Calculated properties

According to r2SCAN+rVV10, against HSE06's band edges, a Te-on-I substitution ($\mathrm{Te_{I}}$) in GeI$_{2}$ (Fddd) has a donor ionization energy ΔE$_{D}$ from the conduction band edge of 2.34 eV, an E$_{A}$ − E$_{V}$ of the dopant of 0.32 eV and a min(E$_{T}$ − E$_{V}$, E$_{C}$ − E$_{T}$) for the deepest defect level of 0.32 eV.
According to r2SCAN+rVV10, against HSE06's band edges, interstitial H ($\mathrm{H_{i}}$) in ordered SnSe$_{0.5}$S$_{0.5}$ (P2$_{1}$/m) has a donor ionization energy ΔE$_{D}$ from the conduction band edge of 0.28 eV, an acceptor ionization energy ΔE$_{A}$ from the valence band edge of 0.66 eV, a min(E$_{T}$ − E$_{V}$, E$_{C}$ − E$_{T}$) for the deepest defect level of 0.28 eV and a H⁺ interstitial formation energy at the valence band edge of 1.07 eV.
At the a hydrogen-like model (on r2SCAN+rVV10's band mass) level, interstitial H in Re2Se3S (P-1) (remark: a hydrogen-like estimate) shows a donor ionization energy ΔE$_{D}$ from the conduction band edge of 0.13 eV and a min(E$_{T}$ − E$_{V}$, E$_{C}$ − E$_{T}$) for the deepest defect level of 0.13 eV.
At the a hydrogen-like model (on r2SCAN's band mass) level, interstitial H ($\mathrm{H_{i}}$) in MgHfN$_{2}$ (I4$_{1}$/amd) (remark: a hydrogen-like estimate) shows a donor ionization energy ΔE$_{D}$ from the conduction band edge of 0.00 eV and a min(E$_{T}$ − E$_{V}$, E$_{C}$ − E$_{T}$) for the deepest defect level of 0.00 eV.
According to r2SCAN, against HSE06's band edges, an As-on-Se substitution ($\mathrm{As_{Se}}$) in LiPb$_{3}$SiSe$_{4}$Cl$_{3}$ (P6$_{3}$) has a donor ionization energy ΔE$_{D}$ from the conduction band edge of 2.14 eV, an acceptor ionization energy ΔE$_{A}$ from the valence band edge of 0.93 eV, a min(E$_{T}$ − E$_{V}$, E$_{C}$ − E$_{T}$) for the deepest defect level of 0.93 eV and a classical energy barrier to non-radiative capture at the defect of 1.43 eV.
According to r2SCAN, against HSE06's band edges, interstitial H ($\mathrm{H_{i}}$) in Li$_{7}$CuGa$_{8}$Te$_{16}$ (P-4) has a donor ionization energy ΔE$_{D}$ from the conduction band edge of 1.03 eV, an acceptor ionization energy ΔE$_{A}$ from the valence band edge of 1.09 eV, a min(E$_{T}$ − E$_{V}$, E$_{C}$ − E$_{T}$) for the deepest defect level of 1.03 eV and a H⁺ interstitial formation energy at the valence band edge of 0.79 eV.
At the r2SCAN+rVV10, against HSE06's band edges level, interstitial H ($\mathrm{H_{i}}$) in Cs$_{2}$PdTe$_{2}$ (Pmmn) shows a donor ionization energy ΔE$_{D}$ from the conduction band edge of 0.88 eV, a min(E$_{T}$ − E$_{V}$, E$_{C}$ − E$_{T}$) for the deepest defect level of 0.40 eV and a H⁺ interstitial formation energy at the valence band edge of 1.16 eV.
According to r2SCAN, against HSE06's band edges, interstitial Na ($\mathrm{Na_{i}}$) in BeGa$_{2}$SiN$_{4}$ (I-4) has a donor ionization energy ΔE$_{D}$ from the conduction band edge of 0.43 eV and a min(E$_{T}$ − E$_{V}$, E$_{C}$ − E$_{T}$) for the deepest defect level of 0.43 eV.
According to r2SCAN, against HSE06's band edges, a N-on-O substitution ($\mathrm{N_{O}}$) in KTl$_{7}$U$_{2}$O$_{10}$ (Pm) has a donor ionization energy ΔE$_{D}$ from the conduction band edge of 2.17 eV, a min(E$_{T}$ − E$_{V}$, E$_{C}$ − E$_{T}$) for the deepest defect level of 0.57 eV and an E$_{A}$ − E$_{V}$ of the dopant of 0.57 eV.
At the r2SCAN, against HSE06's band edges level, a K-on-Ba substitution ($\mathrm{K_{Ba}}$) in Ba$_{3}$PtZrSe$_{2}$S$_{4}$ (Cc) shows a donor ionization energy ΔE$_{D}$ from the conduction band edge of 1.71 eV, a min(E$_{T}$ − E$_{V}$, E$_{C}$ − E$_{T}$) for the deepest defect level of 0.51 eV, an acceptor ionization energy ΔE$_{A}$ from the valence band edge of 0.51 eV, a classical energy barrier to non-radiative capture at the defect of 1.91 eV and an acceptor PL peak energy of 1.59 eV.
According to r2SCAN, against HSE06's band edges, interstitial K ($\mathrm{K_{i}}$) in beta-ZrMo$_{2}$O$_{8}$ has a donor ionization energy ΔE$_{D}$ from the conduction band edge of 0.78 eV and a min(E$_{T}$ − E$_{V}$, E$_{C}$ − E$_{T}$) for the deepest defect level of 0.78 eV.
At the r2SCAN+rVV10, against HSE06's band edges level, interstitial H ($\mathrm{H_{i}}$) in Ca$_{4}$Sn$_{3}$Te$_{7}$ (R-3m) shows a donor ionization energy ΔE$_{D}$ from the conduction band edge of 1.28 eV, an acceptor ionization energy ΔE$_{A}$ from the valence band edge of 0.31 eV, a min(E$_{T}$ − E$_{V}$, E$_{C}$ − E$_{T}$) for the deepest defect level of 0.31 eV and a H⁺ interstitial formation energy at the valence band edge of 1.66 eV.
At the r2SCAN, against HSE06's band edges level, interstitial H ($\mathrm{H_{i}}$) in ordered Hf$_{0.75}$Ti$_{0.25}$SiO$_{4}$ (P-4m2) shows a donor ionization energy ΔE$_{D}$ from the conduction band edge of 1.01 eV, a min(E$_{T}$ − E$_{V}$, E$_{C}$ − E$_{T}$) for the deepest defect level of 1.01 eV and a defect formation energy of the +1 hydrogen interstitial at the valence band edge with respect to gaseous H$_{2}$ of -2.01 eV.
According to r2SCAN+rVV10, against HSE06's band edges, a B-on-C substitution ($\mathrm{B_{C}}$) in CH (P-3m1) has a donor ionization energy ΔE$_{D}$ from the conduction band edge of 4.28 eV, an acceptor ionization energy ΔE$_{A}$ from the valence band edge of 1.72 eV, a min(E$_{T}$ − E$_{V}$, E$_{C}$ − E$_{T}$) for the deepest defect level of 1.72 eV, an acceptor PL peak energy of 2.67 eV and a classical energy barrier to non-radiative capture at the defect of 4.13 eV.
At the r2SCAN, against HSE06's band edges level, a Na-on-Ca substitution ($\mathrm{Na_{Ca}}$) in Ba$_{3}$Ca$_{4}$H$_{12}$Br$_{2}$ (P-6) shows a donor ionization energy ΔE$_{D}$ from the conduction band edge of 1.96 eV, an acceptor ionization energy ΔE$_{A}$ from the valence band edge of 2.13 eV and a min(E$_{T}$ − E$_{V}$, E$_{C}$ − E$_{T}$) for the deepest defect level of 1.96 eV.
At the r2SCAN, against HSE06's band edges level, interstitial Ru in Sc3AlO6 (R-3) shows a donor ionization energy ΔE$_{D}$ from the conduction band edge of 1.88 eV, an acceptor ionization energy ΔE$_{A}$ from the valence band edge of 5.00 eV and a min(E$_{T}$ − E$_{V}$, E$_{C}$ − E$_{T}$) for the deepest defect level of 1.99 eV.
At the r2SCAN+rVV10, against HSE06's band edges level, interstitial H in Mg4TeSe3 (Pm-3m) shows a donor ionization energy ΔE$_{D}$ from the conduction band edge of 0.28 eV, an acceptor ionization energy ΔE$_{A}$ from the valence band edge of 1.74 eV, a min(E$_{T}$ − E$_{V}$, E$_{C}$ − E$_{T}$) for the deepest defect level of 0.28 eV and a H⁺ interstitial formation energy at the valence band edge of 0.58 eV.
At the r2SCAN, against HSE06's band edges level, interstitial H in HgBe7Te8 (P-42m) shows a donor ionization energy ΔE$_{D}$ from the conduction band edge of 1.47 eV, an acceptor ionization energy ΔE$_{A}$ from the valence band edge of 0.74 eV, a min(E$_{T}$ − E$_{V}$, E$_{C}$ − E$_{T}$) for the deepest defect level of 0.74 eV and a H⁺ interstitial formation energy at the valence band edge of 1.35 eV.
At the r2SCAN+rVV10, against HSE06's band edges level, a C-on-N substitution ($\mathrm{C_{N}}$) in orthorhombic ZnSiN$_{2}$ (Pna2$_{1}$) shows a donor ionization energy ΔE$_{D}$ from the conduction band edge of 4.09 eV, an acceptor ionization energy ΔE$_{A}$ from the valence band edge of 1.86 eV, a min(E$_{T}$ − E$_{V}$, E$_{C}$ − E$_{T}$) for the deepest defect level of 1.86 eV, an acceptor PL peak energy of 2.44 eV and a classical energy barrier to non-radiative capture at the defect of 2.43 eV.
At the r2SCAN, against HSE06's band edges level, an As-on-Se substitution ($\mathrm{As_{Se}}$) in Zn$_{2}$Al$_{2}$Se$_{5}$ (P2$_{1}$) shows a donor ionization energy ΔE$_{D}$ from the conduction band edge of 2.62 eV, an acceptor ionization energy ΔE$_{A}$ from the valence band edge of 0.65 eV, a min(E$_{T}$ − E$_{V}$, E$_{C}$ − E$_{T}$) for the deepest defect level of 0.65 eV, a defect-related photoluminescence (PL) peak energy of 1.98 eV and a classical energy barrier to non-radiative capture at the defect of 2.18 eV.
According to r2SCAN+rVV10, against HSE06's band edges, interstitial H ($\mathrm{H_{i}}$) in LiAg$_{3}$HfTe$_{4}$ (P-43m) has a donor ionization energy ΔE$_{D}$ from the conduction band edge of 1.76 eV, an acceptor ionization energy ΔE$_{A}$ from the valence band edge of 0.58 eV, a min(E$_{T}$ − E$_{V}$, E$_{C}$ − E$_{T}$) for the deepest defect level of 0.58 eV and a H⁺ interstitial formation energy at the valence band edge of 1.29 eV.
At the r2SCAN, against HSE06's band edges level, interstitial H ($\mathrm{H_{i}}$) in ZnAu$_{2}$SiTe$_{4}$ (P-4) (remark: relaxed again to a volume 9% smaller than its try's) shows a donor ionization energy ΔE$_{D}$ from the conduction band edge of 1.16 eV, an acceptor ionization energy ΔE$_{A}$ from the valence band edge of 0.90 eV, a min(E$_{T}$ − E$_{V}$, E$_{C}$ − E$_{T}$) for the deepest defect level of 0.90 eV and a H⁺ interstitial formation energy at the valence band edge of 0.63 eV.
At the r2SCAN+rVV10, against HSE06's band edges level, an As-on-Se substitution ($\mathrm{As_{Se}}$) in ZnSe (Pm-3n) shows a donor ionization energy ΔE$_{D}$ from the conduction band edge of 2.06 eV, an E$_{A}$ − E$_{V}$ of the dopant of 0.88 eV and a min(E$_{T}$ − E$_{V}$, E$_{C}$ − E$_{T}$) for the deepest defect level of 0.88 eV.
According to r2SCAN, against HSE06's band edges, interstitial H ($\mathrm{H_{i}}$) in Sc$_{3}$BO$_{6}$ (Pnma) has a donor ionization energy ΔE$_{D}$ from the conduction band edge of 1.55 eV, an acceptor ionization energy ΔE$_{A}$ from the valence band edge of 4.55 eV, a min(E$_{T}$ − E$_{V}$, E$_{C}$ − E$_{T}$) for the deepest defect level of 1.55 eV and a defect formation energy of the +1 hydrogen interstitial at the valence band edge with respect to gaseous H$_{2}$ of -2.61 eV.